Simulation summary

Crystal  Space group  Theory  Result
Sc7P3  P6_3mc  GGA-PBEsol  average volume per atom 19.0 Å³ per atom
Si(OH)F3  P-1  r2SCAN+rVV10  magnetic moment 0.00 μB/atom